Computed values

1. amorphous In-Ga-Zn oxide (In:Ga:Zn = 3:1:1), O atom (bonded to 1 Ga and 2 Zn; 2.97 Å from the defect) at an O vacancy (charge +2; the missing O was bonded to 2 In and 1 Zn; nearest metals In at 2.6 Å, In at 2.6 Å, Zn at 2.9 Å, Ga at 3.1 Å and In at 3.5 Å): r²SCAN (remark: not checked against measurements; a learned potential made the glass; includes a lasting rearrangement of the glass; without the cell's charged background, about 0.2 eV higher per unit of positive charge; with the core hole its sign may differ) initial-state oxygen 1s core-electron binding energy minus its mean value in the film without defects 0.12 eV, O 1s binding energy shift without final-state effects, relative to the same atom in the absence of the defect 0.23 eV
2. cubic Li2RhGa (space group F-43m): r2SCAN + spin-orbit coupling (remark: not checked against measurements) squared Drude plasma energy 44.0 eV²
3. clean Si(001)-(2×1) surface, band of the Si-H stretch of SiH2 bonded to C and Ge (2 modes per cell) at the reacting site after the step SiH3CH3(g) → SiH2CH3* + H* (at the two atoms of one dimer (bare Si and bare Ge)), 2.4 nm² cell: r2SCAN+rVV10 (remark: the product may have lower forms) ⟨d⟩ of the stretching bonds 1.487 Å, Cartesian harmonic force constant k coupling the two atoms along their bond 16.4 eV/Å²
4. freestanding (111)-oriented ZrO2 thin film 2 cation layers thick, cut from the ferroelectric orthorhombic Pca2_1 phase, polar axis c, bare: r2SCAN+rVV10 (remark: not checked against measurements) average Bader charge on the cations of cation plane 1, counting from the surface with positive polarization charge 2.64 e, average Bader charge on the cations of cation plane 2, counting from the surface with positive polarization charge 2.64 e
5. Ru adatom on free-standing 1L 1H-WSe2 with one V_W point defect: RPBE on r2SCAN+rVV10 geometries (remark: not checked against measurements; the saddle is unconfirmed; a trap on the path costs more to leave; from below, a trap on the path costs more to leave; leaving the opening costs more) activation energy for passing through the sheet from above, starting from the landing site 0.38 eV, through-sheet diffusion barrier from below, starting at the landing site 0.38 eV
6. H-terminated Si(001)-(2×1) under −1.5% biaxial strain, reaction Sn (second layer) + Si (top layer) → Sn (top layer) + Si (second layer) (direct exchange between the top two layers; the two bonded atoms swap places directly, with no adatom or vacancy to help), 2.29 nm² cell: HSE06-D3(BJ)//r2SCAN+rVV10 (remark: not checked against measurements) activation energy 3.18 eV, Ea,rev 3.19 eV
7. reaction Al(N(CH3)2)2(acac)* → Al(N(CH3)2)(acac)* + N(CH3)2* on Al-terminated θ-CuAl2(001), acac: acetylacetonate: harmonic transition-state theory on rev-vdW-DF2 (remark: this method missed its lab check on barriers) log10 k_fwd (s⁻¹) at 200 °C 1.7, log10 k_fwd (s⁻¹) at 300 °C 3.8, log10 k_fwd (s⁻¹) at 400 °C 5.3, log10 kb (s⁻¹ per site, unit coverages) at 300 °C 3.0, log10 of the reactive sticking coefficient at 300 °C 0.0
8. antiparallel bilayer of WSi2N4 midway between AbBcBbA BaAcAaB and AbBcBbA CbBaBbC stacking, sites lettered from the bottom, anions in capitals: rev-vdW-DF2 (remark: not checked against measurements; sensitive to the choice of valence shells) energy relative to AbBcBbA BaAcAaB stacking 32.25 meV per unit cell, vdW gap d_vdW (atomic plane to atomic plane) 3.090 Å
9. gas-phase dissociative ionization e⁻ + Mo(NMe2)4 → Mo(NMe2)3 + NMe2⁺ + 2 e⁻: ωB97M-V//ωB97X-D3(BJ) (remark: not checked against measurements; a ground state's spin is unsure; the ion is taken intact, though it has a lower isomer) reaction threshold energy from thermochemistry at 0 K 11.79 eV
10. amorphous InGaZnO4 surface bearing 6.9 OH groups per nm², reaction [C4H9S]* + Ru(tmm)(CO)3 → [C4H9S]Ru(tmm)(CO)2* + CO (Ru(tmm)(CO)3 = tricarbonyl(trimethylenemethane)ruthenium) at a full inhibitor layer of butanethiol (bound by BuSH + OH* → C4H9S* + H2O; 5.2 per nm²), less one molecule per cell,, 1.16 nm² cell, gas at 10 Pa: transition-state theory on r2SCAN+rVV10 (remark: not checked against measurements; an unconfirmed saddle; one patch of a glass that a learned potential made; the slab has a lower form; with estimated vibrations) Arrhenius Ea of the reaction from the adsorbed state at 250 °C 2.13 eV, log10 of the frequency factor for reaction of the adsorbed molecule in s⁻¹ at 250 °C 12.9, decadic logarithm of the rate coefficient in s⁻¹ for reaction out of the adsorbed state at 250 °C -7.7, log10 of the backward rate constant (s⁻¹) at 250 °C 9.2, log10 of the reactive sticking coefficient at 250 °C -21.6
11. gaseous ZrCl2(OH)2⁺, doublet, cation of: dichlorodihydroxozirconium: ωB97X-D3(BJ) Zr–Cl distance (center to ligand) 2.438 Å, Zr–O distance (center to ligand) 1.864 Å, Cl–Zr–Cl interatomic angle 66 °, angle between the Zr–Cl and Zr–O bonds 116 °, O–Zr–O interatomic angle 116 °
12. H at a Σ = 5 (001) twist boundary in fcc Rh, one solute atom per 0.72 nm²: RPBE (remark: only its sign in r2SCAN was checked against measurements) Rice-Wang strengthening energy per solute atom (positive = strengthening, negative = embrittling), solute in its most stable site on either fracture surface -0.51 eV